{"compound": "single Zn adatom on hydroxylated monoclinic HfO2(-111), with 2.3 terminal OH and 2.3 bridging OH per nm²", "system": "before reaction with the surface", "method": "HSE06+D3(BJ)//r2SCAN+rVV10", "remark": "the same calculation in r2SCAN+rVV10 missed its lab check", "binding energy against the free atom (positive if bound) [eV]": 0.42}
{"compound": "single Fe adatom on α-cristobalite SiO2(101) with 2.4 OSiMe3 and 2.4 OH per nm²", "system": "before reaction with the surface", "method": "rev-vdW-DF2", "remark": "the same calculation in r2SCAN+rVV10 missed its lab check; may include a change of the surface itself; an atom lies within the surface", "binding energy against the free atom (positive if bound) [eV]": 0.57}